DFT results

| Formula | System | Method | Remark | Isotropic ⁶⁹Ga hyperfine coupling a [MHz] | Axial ⁶⁹Ga hyperfine coupling b (A∥ = a + 2b) [MHz] |
|---|---|---|---|---|---|
| gallium nitride | pair made of an iron atom occupying a gallium lattice site and an indium atom occupying a gallium lattice site, charge 0, spin 5/2, about Cs symmetry, nucleus: Ga with 4 N at 1.93 to 1.96 Å, 3.22 Å from the atom with the most spin, mean of 2 alike | PBEsol on HSE06 geometries | the isotropic part lacks core polarization | 8.62 | 1.48 |
| β-gallium(III) oxide | pair made of a carbon atom occupying an oxygen lattice site and a magnesium atom occupying a gallium lattice site, charge 0, spin 1/2, on the O site with 3 Ga at a mean 1.91 Å and the Ga site with 6 O at a mean 2.00 Å, about C1 symmetry, nucleus: Ga with 6 O at 1.89 to 2.09 Å, 4.47 Å from the atom with the most spin | PBEsol on HSE06 geometries | the isotropic part lacks core polarization | 28.8 | 1.39 |